Computed values

1. LaAgSb2 (space group P4/nmm, tetragonal), (100) in-plane biaxial strain of -1.2%: PET-OMAD-S (machine-learned potential) energy relative to the unstrained cell 2.250 meV/atom, mean in-plane stress, positive in tension -1.271 GPa
2. In6TeSe2S3 (space group Cm), -3.6% uniaxial strain along [100]: PET-MAD-S 1.6+D3(BJ) (machine-learned potential) energy relative to the unstrained cell 6.974 meV/atom, uniaxial stress, positive in tension -2.119 GPa
3. RuCo2NiSi8 (space group C2/m), +1% biaxial strain in the (010) plane: GGA-PBE energy relative to the unstrained cell 1.865 meV/atom, mean in-plane stress, positive in tension 2.076 GPa
4. Al4PAs3 (space group Amm2), +2.25% biaxial strain in the (001) plane: PET-OMat-S+D3(BJ) (machine-learned potential) energy relative to the unstrained cell 7.392 meV/atom, mean in-plane stress, positive in tension 2.349 GPa
5. Sr2ScNbO6 (space group I4/m, tetragonal), uniaxially strained by +3% along [100], zero transverse strain: GGA-PBEsol energy relative to the unstrained cell 8.440 meV/atom, uniaxial stress, positive in tension 7.186 GPa
6. CdZn3S3Se (space group R3m, rhombohedral), (0001) in-plane biaxial strain of +1%: GGA-PBEsol energy relative to the unstrained cell 1.594 meV/atom, mean in-plane stress, positive in tension 1.337 GPa
7. ZrTiSi2 (space group P21/m), -4.5% biaxial strain in the (100) plane, other dimensions held: PET-OMat-S (machine-learned potential) energy relative to the unstrained cell 78.39 meV/atom, mean in-plane stress, positive in tension -18.81 GPa
8. TiWO5 (space group Pm), -2% biaxial strain in the (001) plane: r²SCAN (remark: doubtful: two programs disagree under PBEsol) energy relative to the unstrained cell 14.62 meV/atom
9. B2AlP2As (space group P3m1, trigonal), +1.2% uniaxial deformation along [0001]: PET-MAD-S 1.6 (machine-learned potential) energy relative to the unstrained cell 1.856 meV/atom, uniaxial stress, positive in tension 3.283 GPa
10. In2GaAlN4 (space group Pm), +2% uniaxial strain along [001]: r2SCAN+D3(BJ) energy relative to the unstrained cell 3.283 meV/atom, uniaxial stress, positive in tension 4.263 GPa
11. diberyllium carbide (Be2C) (space group Fm-3m, cubic), -1.5% uniaxial deformation along [110]: GGA-PBEsol energy relative to the unstrained cell 2.423 meV/atom, uniaxial stress, positive in tension -7.781 GPa
12. In2AlAs2Sb (space group P3m1, trigonal), -2.4% biaxial strain in (0001), no Poisson relaxation: MACE-MPA-0 (machine-learned potential) energy relative to the unstrained cell 12.31 meV/atom, mean in-plane stress, positive in tension -2.955 GPa
13. Fe2Pt3Pd3 (space group P4mm, tetragonal), -2.25% biaxial strain in (001), no Poisson relaxation: PET-OMat-S (machine-learned potential) energy relative to the unstrained cell 15.00 meV/atom, mean in-plane stress, positive in tension -5.767 GPa
14. sodium metaniobate (NaNbO3) (space group R3m, rhombohedral), (0001) in-plane biaxial strain of -1.5%: PBE+D3(BJ)-ATM+SOC energy relative to the unstrained cell 4.714 meV/atom, mean in-plane stress, positive in tension -4.098 GPa
15. NbWTi2O8 (space group Imm2, orthorhombic), +1% uniaxial deformation along [010]: PET-MAD-S 1.6 (machine-learned potential) energy relative to the unstrained cell 1.447 meV/atom, uniaxial stress, positive in tension 4.076 GPa
16. Ru4GeSi3 (space group R3, rhombohedral), (0001) in-plane biaxial strain of -3%: r²SCAN energy relative to the unstrained cell 35.96 meV/atom, mean in-plane stress, positive in tension -14.79 GPa
17. Pd2GeSi (space group P21/m, monoclinic), (001) in-plane biaxial strain of -1.2%: PET-OMat-S (machine-learned potential) energy relative to the unstrained cell 2.324 meV/atom, mean in-plane stress, positive in tension -1.987 GPa
18. Al2AsSb (space group P3m1, trigonal), uniaxially strained by +2% along [1-100], zero transverse strain: PET-OMAD-S+D3(BJ) (machine-learned potential) energy relative to the unstrained cell 3.231 meV/atom, uniaxial stress, positive in tension 2.019 GPa
19. lonsdaleite germanium, (0001) in-plane biaxial strain of -2%: Tersoff (force field) energy relative to the unstrained cell 10.83 meV/atom, mean in-plane stress, positive in tension -3.950 GPa
20. Sc5N4P (space group R-3m), +1.5% biaxial strain in the (11-20) plane: MACE-MPA-0 (machine-learned potential) energy relative to the unstrained cell 6.040 meV/atom, mean in-plane stress, positive in tension 4.899 GPa
21. Fe2NiB (space group I-4), +1.5% biaxial strain in the (001) plane: SevenNet-l3i5 (machine-learned potential) energy relative to the unstrained cell 3.592 meV/atom, mean in-plane stress, positive in tension 3.997 GPa
22. Ga2TeSe (space group P63mc), +1.5% biaxial strain in the (0001) plane: DFT-LDA energy relative to the unstrained cell 3.247 meV/atom, mean in-plane stress, positive in tension 1.354 GPa
23. MgCd2ZnSe4 (space group I-4), -1.2% biaxial strain in the (001) plane: PET-OMat-S (machine-learned potential) energy relative to the unstrained cell 1.298 meV/atom, mean in-plane stress, positive in tension -0.639 GPa
24. rock-salt SnSe (space group Fm-3m), +1.2% biaxial strain in the (110) plane: rSCAN energy relative to the unstrained cell 2.397 meV/atom, mean in-plane stress, positive in tension 1.192 GPa